Simulation summary

MgHf2InB4 (space group Pmm2) by DFT (r2SCAN) -> energy of formation -0.6 eV per atom
CaS(100) covered by Pt(111), lattice match 2 by r2SCAN+rVV10 (remark: this method failed a lab check: work of separation) -> work of separation 1.49 J/m²
BaMg2As2(0001)/Bi2O2Se(101) junction by r2SCAN+rVV10 with HSE06 band edges -> valence offset (film less substrate) 1.05 eV, conduction offset (film less substrate) 1.68 eV
P-3m1 MgI2(0001) on Pnma ThS2(001) by r2SCAN+rVV10 -> work of separation 0.336 J/m², shortest distance across 3.56 Å, interface dipole -0.652 eV
Ga0.8125Al0.1875N/Ga0.25Al0.75N interface, coherently strained to (10−10)-oriented Ga0.25Al0.75N by HSE06 + spin-orbit coupling (remark: this method failed a lab check: barrier for holes) -> hole barrier from the first layer into the second 0.508 eV
Fm-3m SrF2(110) on Cmc21 Sr2Nb2O7(010), fit 2 by r2SCAN+rVV10 with HSE06 band edges -> valence offset (film less substrate) -1.87 eV, conduction offset (film less substrate) 3.15 eV
I41/a ZrGeO4(001) on Cmc21 Ge2ON2(010) by r2SCAN+rVV10 -> work of separation 1.54 J/m², shortest distance across 1.85 Å, interface dipole -0.783 eV
Ag2SiS3(001)/SnO2(110) junction by r2SCAN+rVV10 with HSE06 band edges -> valence offset (film less substrate) 2.65 eV, conduction offset (film less substrate) 2.30 eV
Bi2Te3(0001)/Sb2Te3(0001) junction by r2SCAN+rVV10 with HSE06 band edges -> valence offset (film less substrate) -0.503 eV, conduction offset (film less substrate) -0.453 eV
In0.25Ga0.75As0.25Sb0.75/In0.4375Al0.5Ga0.0625As0.875Sb0.125 interface, coherently strained to (001)-oriented InP by HSE06 + spin-orbit coupling -> electron barrier from the first layer into the second 0.0388 eV, hole barrier from the first layer into the second 0.803 eV, calculated first layer's gap 0.403 eV, calculated second layer's gap 1.25 eV
Bi(0001) covered by hexagonal C(0001) by r2SCAN+rVV10 -> work of separation 0.273 J/m², shortest distance across 3.52 Å, contact potential 0.394 eV
Rb2TeCl6(100) covered by SrO(100) by r2SCAN+rVV10 -> work of separation 0.220 J/m², shortest distance across 2.79 Å, interface dipole -0.487 eV
SrWO4(112) covered by GdTaO4(010) by r2SCAN+rVV10 -> work of separation 1.13 J/m², shortest distance across 2.32 Å, interface dipole 0.303 eV
Sb2Te3(0001) covered by polar orthorhombic ZrO2(100) by r2SCAN+rVV10 -> work of separation 0.346 J/m², shortest distance across 3.08 Å, interface dipole 0.579 eV
film of fcc Co(111) on cubic C(111) by r2SCAN+rVV10 with HSE06 band edges (remark: this method failed a lab check: a barrier's change between two metals on one substrate) -> electron barrier 4.50 eV, hole barrier 0.809 eV
bilayer NbS2 by r2SCAN+rVV10 -> normal stiffness 76.7 GPa/nm, shear stiffness 24.5 GPa/nm, gap between the layers' outermost nuclei 2.92 Å
SbI3(01-12) covered by trigonal Si3N4(10-10) by r2SCAN+rVV10 -> work of separation 1.32 J/m², shortest distance across 2.05 Å, interface dipole -0.625 eV
LiCl(100) covered by WO3(001) by r2SCAN+rVV10 -> work of separation 0.310 J/m², shortest distance across 2.03 Å, interface dipole -0.366 eV
hexagonal ZnS(0001)A [4H polytype] covered by CuBr(111)B, lattice match 2 by r2SCAN+rVV10 -> work of separation 1.35 J/m², shortest distance across 2.16 Å, interface dipole 0.296 eV
Cs2O(0001) covered by Zr3GeO8(001) by r2SCAN+rVV10 -> work of separation 0.364 J/m², shortest distance across 3.29 Å
Bi2TeO5(100) covered by NaCl(100) by r2SCAN+rVV10 -> work of separation 0.378 J/m², shortest distance across 2.47 Å, interface dipole 0.326 eV
film of HfRu(110) on ZnF2(100) by r2SCAN+rVV10 with HSE06 band edges (remark: this method failed a lab check: a barrier's change between two metals on one substrate) -> electron barrier 1.10 eV, hole barrier 5.05 eV
KF(100) covered by ZrGe2(010) by r2SCAN+rVV10 (remark: this method failed a lab check: work of separation) -> work of separation 0.818 J/m²
SrF2(111)/Ca2GeO4(101) junction by r2SCAN+rVV10 with HSE06 band edges -> valence offset (film less substrate) -2.68 eV, conduction offset (film less substrate) 0.942 eV
Fm-3m HfO2(110) on Immm CsS(101), fit 2 by r2SCAN+rVV10 with HSE06 band edges -> valence offset (film less substrate) -0.650 eV, conduction offset (film less substrate) 2.08 eV
Hf2CdCaO6 (space group R-3) by DFT (r2SCAN) -> energy of formation -3.2 eV per atom
Ga0.1875In0.8125As/InP interface, coherently strained to (001)-oriented InP by HSE06 + spin-orbit coupling -> electron barrier from the first layer into the second 0.429 eV, hole barrier from the first layer into the second 0.534 eV, calculated first layer's gap 0.421 eV, calculated second layer's gap 1.38 eV
BeO(10-10) covered by TiN(100) by r2SCAN+rVV10 (remark: this method failed a lab check: work of separation) -> work of separation 0.839 J/m²
amorphous Sr2Ta2O7 on GaN by r2SCAN with hybrid band edges (remark: a learned potential made the glass; this method failed a lab check: barrier for electrons) -> electron barrier 1.82 eV
KCl(100)/KInTe2(211) junction by r2SCAN+rVV10 with HSE06 band edges -> valence offset (film less substrate) -2.68 eV, conduction offset (film less substrate) 2.30 eV
MgO(100) covered by Cr(100) by r2SCAN+rVV10 (remark: this method failed a lab check: work of separation) -> work of separation 2.33 J/m²
V2SiO4 (space group Cmmm) by DFT (r2SCAN) -> net moment 0.0 μB per atom